Formula & Symmetry & Case & Method & Result \\
\hline
Sn2SSe3 & P-3m1 & Nb substituting for Sn (next to 6 Se), 8.33% Nb & PBE & computed gap between filled and empty levels 0.000 eV \\
Ag2O & P42/nnm & neutral O interstitial, under +1.5% of biaxial strain in the (001) plane, 24-atom cell & PBE0 & computed gap between filled and empty levels 0.000 eV \\
Ge3 N8 Si3 & Pm & neutral v$_\text{Si}$ (site 3 of 3), 28 atoms per supercell & PBE & computed gap between filled and empty levels 0.000 eV \\
Ge1 Si7 Sn2 & Imm2 & - & r²SCAN & computed gap between filled and empty levels 0.088 eV \\
3R-indium monoselenide & - & - & LDA & computed gap between filled and empty levels 0.095 eV \\
WMoS2Te2 & P3m1 & P substituting for Te (next to 3 W), 1 in 8 & PBE & computed gap between filled and empty levels 0.000 eV \\
B3N2P & Cm & neutral B-on-P antisite (site 2 of 2), 36-atom cell & LDA & computed gap between filled and empty levels 0.072 eV \\
Ge1 O8 Si3 & C2 & N$_\text{O}$ (site 2 of 4), 6.25% N substitution & HSE06@PBE & computed gap between filled and empty levels 3.067 eV; net spin moment of the cell 1 μB; largest spin moment on one atom 0.296 μB \\
In1 Sb1 Te3 & - & neutral v$_\text{Te}$ (next to 3 In and 3 Sb) in a sheet, 20 atoms per supercell & PBE & computed gap between filled and empty levels 0.000 eV \\
Al1 As1 In3 P3 & P3m1 & Si$_\text{P}$ (next to 1 Al and 3 In), 16.7% Si substitution & LDA & computed gap between filled and empty levels 0.000 eV \\
Al2 In1 Sb3 & P3m1 & neutral v$_\text{Al}$ (site 2 of 2), 24 atoms per supercell & mBJ & computed gap between filled and empty levels 0.000 eV \\
As1 Ga4 Sb3 & Amm2 & neutral As$_\text{Sb}$ (site 2 of 2), 32 atoms per supercell & PBE+D3(BJ) & computed gap between filled and empty levels 0.000 eV \\
Mo1 S1 Se3 W1 & P3m1 & neutral v$_\text{Se}$ (site 1 of 3), 24 atoms per supercell & LDA & computed gap between filled and empty levels 0.000 eV \\
Ga2AlN3 & P63mc & neutral Ga vacancy (site 2 of 2), 48-atom cell & HSE06+D3(BJ) & computed gap between filled and empty levels 1.188 eV; net spin moment of the cell 3 μB; largest spin moment on one atom 0.583 μB \\
4H-Ge & P63/mmc & In substituting for Ge (site 1 of 2), 1 in 32 & GFN1-xTB (tight binding) & computed gap between filled and empty levels 0.000 eV \\
Ge4 Pb1 Si2 Sn1 & I-4 & - & PBE & computed gap between filled and empty levels 0.000 eV \\